DFT results

When Hf2Mn3Ir (R-3m) is calculated with DFT-r2SCAN, the shear modulus is 89 GPa and the Young's modulus is 220 GPa.

When bcc selenium hexafluoride (Im-3m) is calculated with diffusion Monte Carlo on cohesion (with LDA's fixed nodes, against r2SCAN+rVV10), the correction by diffusion Monte Carlo to the cohesive energy is -0.12 eV per atom.

When Bi2(SeO3)2(SeO4) (C2/c) is calculated with DFT-HSE06, the net moment is 0.0 μB per atom.

We ran DFT-r2SCAN on Zn2PI (I-42d) and found that its energy of formation is -0.5 eV per atom.

We ran a photovoltaic cell's simulation (drift-diffusion, with HSE06's gap and AMSET on r2SCAN's bands) on ZnIn2SnO6 (R3) (light: lamp, lifetime: 1, gap: HSE06, bands: semilocal) and found that its cell efficiency under the lamp is 0 %, its open-circuit voltage under the lamp is 1.59 V, its short-circuit current per watt under the lamp is 0 mA/W and its fill factor under the lamp is 56 %.

We ran DFT-r2SCAN on MgP2 (Pna21) and found that its bulk modulus is 59 GPa.

We ran r2SCAN+rVV10 on the (011) surface of Ca2IrO5 (Pnma) (remark: perhaps lowered by a distortion) and found that its surface energy is 1.1 J/m².

We ran AFQMC on cohesion (with the RPA's size correction) on MgAl2Te2S2 (R-3m) and found that its cohesive energy by AFQMC is 3.90 eV per atom and its share of the cohesive energy that comes from correlation is 36 %.

When ScMn2Ga5 (P4/mmm) is calculated with DFT-r2SCAN, the bulk modulus is 84 GPa.

When Ca3Sn2O7 (Cmcm) is calculated with DFT-r2SCAN, the computed band gap is 3.3 eV.

We ran DFT-r2SCAN on the (100) surface of BaNi2Zn9 (I41/amd) (no spin) and found that its surface energy is 1.1 J/m².

We ran DFT-r2SCAN on MgBeS2 (I-42d) and found that its bulk modulus is 76 GPa.